Calculated properties

cadmium tin phosphide chalcopyrite(110), sites: 1 by the study of adsorption in the RPA (on RPBE's orbitals and r²SCAN+rVV10's structures) => adsorption energy of NH3 in the RPA -1.12 eV